First-principles data

- SnCSi<sub>10</sub> (space group Cm, no. 8): AM05 (remark: doubtful: it includes the strain energy of another functional's geometry) energy relative to the composition-weighted average of SnSi<sub>5</sub> and CSi<sub>5</sub> in their Amm2 forms 12.85 meV atom⁻¹